First-principles data

H-covered 2×2 AlN(0001) with adsorbed N adatoms, reaction Al(CH3)3(g) + H* → Al(CH3)2* + CH4(g) (exchange with a surface group; the molecule's C atom bonds to the surface group's H atom, and the rest of the molecule stays on the surface) at a surface N adatom, 1.00 nm² cell / rev-vdW-DF2//r²SCAN+rVV10 (remark: not checked against measurements) / activation barrier (from an intermediate) 1.45 eV / transition-state energy (relative to the separated reactants) -0.08 eV / reverse barrier (from an intermediate) 2.26 eV
aminated monoclinic HfO2(001), with 3.8 bridging NH2 and 3.8 bridging OH per nm², reaction N-H* + HfCl4 → N-HfCl3* + HCl (first ligand exchange), 1.06 nm² cell / HSE06-D3(BJ)//r²SCAN+rVV10 (remark: r2SCAN+rVV10 missed its lab check on barriers; other bonds change too) / activation barrier (from the adsorbed state) 1.90 eV / transition-state energy (relative to the separated reactants) -0.75 eV / reverse barrier (from the adsorbed products) 0.09 eV / overall barrier (largest rise from any state to a later one, desorption included) 2.18 eV
silicon (100)-(2×1) with a single fluorine on each dimer atom, etch step (*Ge)2(*GeF)SiF + F(g) → (*Ge)2SiF2 + *GeF• (F• breaking the Si-Ge dimer bond, from the Si side; Ge in place of three of the site's Si neighbours), 1.18 nm² cell / r²SCAN+rVV10 (remark: this method missed its lab check on barriers; no saddle was found; semilocal DFT tends to lower or remove radicals' barriers) / activation barrier (from the start of the path) 0.00 eV
otherwise clean Si(111)-2×2 with adatoms, reaction Br* + H* → HBr(g) (recombinative desorption) at an adatom and the nearest rest atom (Si-Br and Ge-H), 1.54 nm² cell / rev-vdW-DF2//r²SCAN+rVV10 (remark: r2SCAN+rVV10 missed its lab check on barriers; the saddle may be that of another motion) / activation barrier 1.61 eV / reverse barrier (from the adsorbed products) 0.01 eV / overall barrier (largest rise from any state to a later one, desorption included) 1.97 eV
fluorinated α-Al2O3(0001), with 15.3 bridging F per nm², etch step *AlF3 + HCl(g) → *AlF3-Cl + H (on 1 O) (HCl splitting its H-Cl bond), 1.37 nm² cell / HSE06-D3(BJ)//r²SCAN+rVV10 (remark: not checked against measurements; a lower path may exist; a surface atom is also pulled from its site) / activation barrier (from the adsorbed state) 4.59 eV / transition-state energy (relative to the separated reactants) 4.41 eV / overall barrier (largest rise from any state to a later one) 4.59 eV
α-cristobalite SiO2(101) with 4.9 single silanols per nm², etch step (*CH2)(*O)2SiF + HCl(g) → (*O)2SiClF + *CH3 (HCl breaking the Si-C back bond; CH2 in place of one of the site's O neighbours), 1.63 nm² cell / ωB97M-V//r²SCAN+rVV10 (remark: r2SCAN+rVV10 missed its lab check on barriers) / activation barrier (from the adsorbed state) 2.48 eV / transition-state energy (relative to the separated reactants) 2.05 eV / reverse barrier 1.83 eV
otherwise clean Si0.75Ge0.25(001)-(2×1) coherently strained to Si (−1.0% strain), reaction Cl* + H* → HCl(g) (recombinative desorption) at the two atoms of one dimer (Ge-Cl and Ge-H), 2.36 nm² cell / r²SCAN+rVV10 (remark: this method missed its lab check on barriers; one random arrangement of the alloy) / activation barrier 1.65 eV / reverse barrier (from the adsorbed products) 0.05 eV / overall barrier (largest rise from any state to a later one, desorption included) 1.94 eV
clean (111) facet of Cu, reaction C2H5S* + H2O → EtSH + OH* at a full inhibitor layer of ethanethiol (bound by EtSH → C2H5S* + ½ H2; 6.1 per nm²), 1.48 nm² cell / RPBE//r²SCAN+rVV10 (remark: r2SCAN+rVV10 missed its lab check on layers' densities and losses; a lower path may exist) / activation barrier (from the adsorbed state) 1.68 eV / transition-state energy (relative to the separated reactants) 1.73 eV